First-principles data

Q: What does RPBE//rev-vdW-DF2 give for HCOOH* → HCOO* + H* on ethylbenzene-precovered Ru(0001) (1.3 molecules/nm²) (1.59 nm² cell, PhEt: ethylbenzene)?
A: The activation barrier from the adsorbed reactant is 0.33 eV and the reverse activation barrier from the separately adsorbed products is 1.29 eV.

Task: estimate the RPBE//rev-vdW-DF2 result for the H-transfer step from adsorbed CH3NH to the Mo(110) surface, CH3NH* → CH3N* + H*.
Answer: activation barrier from the adsorbed reactant 0.43 eV